{"compound": "zinc-blende ZnS(110) with one H2S per top-layer Zn, one third dissociated to SH + H", "system": "C atom (in C6H18HfN3; bonded to 3 H and N; one of 6 alike) of the adsorbed product of the step S-H* + Hf(NMe2)4 → S-Hf(NMe2)3* + HNMe2, at a coverage of 0.82/nm²", "method": "PBEsol ΔSCF on r²SCAN+rVV10 geometries", "remark": "not checked against measurements; the surface is metastable, as it has a lower form; the product may have lower forms", "core-level C 1s binding-energy shift relative to C bonded to 3 H and N in gaseous Hf(NMe2)4, a mean over 8 such atoms [eV]": -0.69}
{"compound": "amorphous In-Ga-Zn-O (In:Ga:Zn = 1:3:6)", "system": "Zn atom (bonded to 4 O; 3.05 Å from the defect) at interstitial H (charge -1; as H on metal; nearest metals Zn at 1.7 Å, Zn at 1.7 Å, Zn at 3.1 Å, Zn at 3.1 Å and Zn at 3.3 Å)", "method": "r2SCAN meta-GGA", "remark": "not checked against measurements; a learned potential made the glass; usually not the lowest form at this charge; without the cell's charged background, about 0.2 eV higher per unit of positive charge; with the core hole its sign may differ", "initial-state Zn 1s binding energy relative to the average for zinc in the defect-free film [eV]": -0.26, "Zn 1s binding energy shift without final-state effects, relative to the same atom in the absence of the defect [eV]": 0.17}
{"compound": "bare α-quartz SiO2(0001) surface closed by Si–O–Si bridges", "system": "Cl atom (in Cl3Hf; bonded to Hf; Cl-Hf 2.37 Å) of the adsorbed product of the step HfCl4 → HfCl3* + Cl*, at a coverage of 0.70/nm²", "method": "r²SCAN ΔSCF on r²SCAN+rVV10 geometries", "remark": "not checked against measurements; the product may have lower forms", "chemical shift ΔEb of the chlorine 2p3/2 binding energy relative to chlorine bonded to hafnium in HfCl4 vapour [eV]": -1.98, "Cl 2p3/2 CLS in the initial-state approximation, relative to Cl bonded to Hf in isolated HfCl4 molecules [eV]": -1.25, "final-state component ΔE_final of the Cl 2p3/2 shift from Cl bonded to Hf in HfCl4 gas [eV]": -0.73}
{"compound": "otherwise clean Ge(001)-2×1", "system": "reaction F* + H* → HF(g) (recombinative desorption) at neighbouring atoms of two dimers in one row (Ge-F and Ge-H), 2.56 nm² cell", "method": "HSE06-D3(BJ)//r²SCAN+rVV10", "remark": "not checked against measurements", "energy of reaction to the separated products [eV]": 1.17, "reaction energy with products still adsorbed [eV]": 1.11, "product desorption energy [eV]": 0.06}
{"compound": "indium- and gadolinium-codoped wurtzite AlN, with 8.33% and 8.33% of cation sites occupied, respectively", "system": "cell and ions relaxed to zero stress, single Al40In4Gd4N48 SQS cell", "method": "r²SCAN+rVV10", "average Born effective charge of N perpendicular to the c axis [e]": -2.64, "average Born effective charge of N along the c axis [e]": -2.77}
{"compound": "amorphous In-Ga-Zn-O (In:Ga:Zn = 10:1:1)", "system": "H atom (neighbours In at 1.76 Å (which has 5 O); nearest O at 2.68 and 2.83 Å) at interstitial H (charge -1; as H on metal; nearest metals In at 1.8 Å, Zn at 2.7 Å, In at 2.9 Å, In at 3.3 Å and Ga at 3.3 Å)", "method": "LAK on r²SCAN geometries", "remark": "such values missed their lab check, which had only other elements; a learned potential made the glass; the structure isn't a minimum in HSE06; usually not the lowest form at this charge", "electric quadrupole coupling constant C_Q of the ²H nucleus [MHz]": 0.056, "quadrupolar asymmetry parameter ηQ": 0.06}
{"compound": "free-standing ZrO2 slab (parent phase: tetragonal P42/nmc, orientation: (112), cation layers: 8)", "system": "top and bottom surfaces each with 1 O swapped for as many NH per 37 Å², Miller indices of the 3.6 × 3.6 × 5.2 Å cell", "method": "LDA on r²SCAN+rVV10 geometries", "remark": "not checked against measurements; the bare film is only metastable", "reaction energy relative to the bare film per O replaced by NH, with NH3 consumed and H2O released (negative if favorable) [eV]": 0.747}
{"compound": "silicon", "system": "Co at an interstitial site paired with Zn at a substitutional site (Co_{i}–Zn_{Si}), charge 0, spin 1/2, about Cs symmetry, nucleus: Si with 4 Si at 2.36 to 2.39 Å and 1 Co at 2.84 Å, 2.84 Å from the atom with the most spin", "method": "HSE06 hybrid DFT", "remark": "the ground state is unsure; may be spin-contaminated; the isotropic part lacks core polarization", "Si-29 contact hyperfine constant [MHz]": -19.2, "b(²⁹Si) (A∥ = a + 2b) [MHz]": -1.12}
{"compound": "HCO adsorbed on a Rh(111) slab already carrying 2.5 Me-amd per nm²", "system": "1.57 nm² cell, Me-amd: N,N'-dimethylacetamidinate", "method": "rev-vdW-DF2", "shortest interfacial C–Rh bond, adsorbate C to surface Rh [angstrom]": 2.07, "shortest interfacial O–Rh bond, adsorbate O to surface Rh [angstrom]": 2.11, "intramolecular C–H bond length of the adsorbed species [angstrom]": 1.11, "intramolecular C–O bond length of the adsorbed species [angstrom]": 1.30}
{"compound": "monoclinic arsenic selenide", "space_group": "P21/c", "system": "substitutional Re impurity at the As site (Re_{As}), 4e site, CN = 3 (Se), average bond length 2.43 Å, under Δμ_Re = 0 eV and Δμ_As = 0 eV vs. the elements", "method": "r²SCAN+rVV10 with HSE06 band edges", "remark": "a lower state may be missing; not checked against measurements", "ΔEf(q = +3) with the Fermi energy at the VBM [eV]": 1.17, "ΔEf(q = +2) with the Fermi energy at the VBM [eV]": 1.17, "ΔEf(q = +1) with the Fermi energy at the VBM [eV]": 1.46, "ΔEf(q = 0) with the Fermi energy at the VBM [eV]": 2.14, "ΔEf(q = -1) with the Fermi energy at the VBM [eV]": 3.40, "ΔEf(q = -2) with the Fermi energy at the VBM [eV]": 5.31}
{"compound": "gallium(III) arsenide", "system": "substitutional Se impurity at the As site paired with a substitutional C impurity at the As site (Se_{As}–C_{As}), charge 0, Cs symmetry, local vibrational mode: the 3rd highest of 3, mainly a stretch of Ga-C", "method": "r2SCAN meta-GGA", "fractional contribution of the defect's carbon atom to the kinetic energy of the mode": 0.94, "squared amplitude of the normalized mass-weighted eigenvector on a Ga atom 2.07 Å from the defect C": 0.04, "angle of the mode eigenvector to a ⟨111⟩ axis at the defect's carbon atom [°]": 6}
{"compound": "Ga2O3 in the amorphous state", "system": "O atom (bonded to 3 Ga; 3.61 Å from the defect) at interstitial H (charge +1; as a hydroxyl; nearest metals Ga at 2.5 Å, Ga at 2.5 Å, Ga at 2.7 Å, Ga at 2.9 Å and Ga at 3.1 Å)", "method": "HSE06 on r²SCAN geometries", "remark": "such values missed their lab check; a learned potential made the glass", "C_Q (e²qQ/h) of ¹⁷O [MHz]": 6.59}
{"compound": "cubic copper", "space_group": "Fm-3m", "system": "decohesion at a (100) layer of arsenic atoms substituting for copper, As coverage 3.92 atoms nm⁻² or 1 per 4 primitive 1×1 cells, no net cell charge, cleavage through a 1.79 Å interlayer gap", "method": "PBEsol on rescaled r²SCAN geometries", "remark": "not checked against measurements", "relaxed work of separation W_sep (both surfaces combined) [J/m^2]": 2.95}
{"compound": "Mg on S's site in free-standing monolayer 2H-WS2", "method": "r²SCAN+rVV10", "remark": "such values missed their lab check", "trap level Et − Ev (2+/+) [eV]": -0.56, "trap depth Ec − Et (2+/+) [eV]": 2.54, "vacuum-referenced (+2/+1) charge transition level [eV]": -6.52, "trap level Et − Ev (+/0) [eV]": 0.54, "trap depth Ec − Et (+/0) [eV]": 1.43, "vacuum-referenced (+1/0) charge transition level [eV]": -5.41}
{"compound": "diffusion of subsurface F toward the Co/Si-terminated CoSi2(110) surface", "system": "9.9 at./nm² of adsorbed F (8 per simulation cell), weakest-bound atom migrating from the deeper (2.15–4.3 Å) to the shallower (≤ 2.15 Å) subsurface region, most stable site in each, others as surface spectators", "method": "r²SCAN+rVV10 + harmonic transition-state theory on rescaled rev-vdW-DF2 geometries and vibrations", "remark": "not checked against measurements; the shallow and deep sites lie at nearly one depth; the layer reconstructs the surface, and other reconstructions may be lower; a host atom moved far off its site", "log10 of the rate coefficient in 1/s at 200 °C": 3.7, "log10 of the rate coefficient in 1/s at 300 °C": 5.3, "log10 of the rate coefficient in 1/s at 400 °C": 6.4}
{"compound": "cation-anion co-doped Hf0.5Zr0.5O2 (Al on 3.12% of metal sites, H on 1.56% of anion sites) in the antipolar orthorhombic Pbca phase", "system": "cell and ions relaxed to zero stress, single Zr16Hf15AlO63H SQS cell", "method": "r²SCAN+rVV10", "remark": "not checked against measurements", "energy relative to the polar orthorhombic Pca2_1 phase [meV per formula unit]": -9.8}